Calculated properties

CaCuF4 (I4/mcm); DFT (PBEsol); magnitude of the largest tight-binding hopping matrix element of the frontier d bands: 0.040 eV; spread in frontier d-orbital energies ε$_{d}$: 0.00 eV; bandwidth W of the frontier d band: 0.42 eV; dimensionality of the strong-hopping network: 2
perovskite copper selenite; DFT (PBEsol); magnitude of the largest tight-binding hopping matrix element of the frontier d bands: 0.068 eV; spread in frontier d-orbital energies ε$_{d}$: 0.00 eV; bandwidth W of the frontier d band: 0.75 eV; dimensionality of the strong-hopping network: 1